{"compound": "Pt₆Ag₂B", "space_group": "Fm3̄m, No. 225", "method": "HSE06", "remark": "doubtful", "D(E) averaged from about 0.2 eV below to about 0.2 eV above EF [states/eV per atom]": 0.657}
{"compound": "SnGe₂O₆", "space_group": "Ima2, No. 46", "system": "lattice fixed to that of SnSi₂O₆", "method": "r2SCAN", "remark": "without LO-TO splitting", "highest phonon wavenumber at q = 0 (without LO–TO splitting) [cm^-1]": 1057}
{"compound": "Hg₂ZnSe₂Te", "space_group": "I4̄m2, No. 119", "method": "PET-OMat-S (machine-learned potential)", "C44 [GPa]": 21.19, "polycrystalline Poisson's ratio ν (Hill average)": 0.332, "polycrystalline longitudinal sound velocity [km s⁻¹]": 3.036, "aggregate shear-wave velocity VS [km s⁻¹]": 1.523, "Debye temperature ΘD from the average sound velocity [K]": 163.4}
{"compound": "Sc₂TiN₃", "space_group": "I4/mmm, No. 139", "method": "rVV10", "D(E) averaged from about 0.2 eV below to about 0.2 eV above EF [states/eV per atom]": 0.230}
{"compound": "CaAl2Sb2", "space_group": "R-3m", "method": "PET-OMAD-S (machine-learned potential)", "C44 [GPa]": 28.97, "polycrystalline Poisson's ratio ν (Hill average)": 0.249, "polycrystalline longitudinal sound velocity [km s⁻¹]": 4.631, "aggregate shear-wave velocity VS [km s⁻¹]": 2.676, "Debye temperature ΘD from the average sound velocity [K]": 291.9}
{"compound": "PdAu3Zn4", "space_group": "P4/mmm", "method": "r2SCAN+D3(BJ)-ATM+SOC", "average volume per atom [A^3/atom]": 15.0}
{"compound": "SnPb3S3Se", "space_group": "Cm", "method": "r2SCAN", "remark": "doubtful", "hole effective mass mh* harmonically averaged over directions [mₑ]": 0.131}
{"compound": "FrRbK₂OI₂", "space_group": "I4mm, No. 107", "method": "PBEsol", "static dielectric constant ε0": 7.2}
{"compound": "sodium tin trichloride (NaSnCl₃)", "space_group": "Cmc2₁, No. 36", "method": "MGGAC", "hole effective mass mh* harmonically averaged over directions [mₑ]": 1.681}
{"compound": "Na₃Cl₂Br", "space_group": "P3̄m1, No. 164", "method": "r2SCAN+D3(BJ)", "theoretical minimum direct band gap [eV]": 5.011}
{"compound": "TiIr", "space_group": "Pmma, No. 51", "method": "r2SCAN", "E_form [eV per atom]": -0.94}
{"compound": "Au₃Ge", "space_group": "Pm3̄m, No. 221", "method": "WC", "remark": "doubtful", "Fermi-surface average of vF [10⁵ m/s]": 9.185}
{"compound": "Pd₇Sn", "space_group": "Fm3̄m, No. 225", "method": "r2SCAN", "unit-cell edge length a [Å]": 7.908, "calculated density [g cm⁻³]": 11.60, "average nearest-neighbor distance [Å]": 2.796}
{"compound": "Ga₆N₂Sb₃As", "space_group": "P1, No. 1", "method": "HSE06", "remark": "doubtful: it includes the strain energy of another functional's geometry", "enthalpy of mixing ΔH_mix from the Imm2 end members Ga₃NAs₂ and Ga₃NSb₂ [meV/atom]": 16.64}
{"compound": "Cu₂GaPSe₄", "space_group": "I4̄2m, No. 121", "method": "r2SCAN", "E_form [eV per atom]": -0.18}
{"compound": "La₂GaSn", "space_group": "Amm2, No. 38", "system": "lattice fixed to that of Sr₂GaSn", "method": "HSE06", "D(E) averaged from about 0.2 eV below to about 0.2 eV above EF [states/eV per atom]": 0.817, "Fermi-surface average of vF [10⁵ m/s]": 2.962}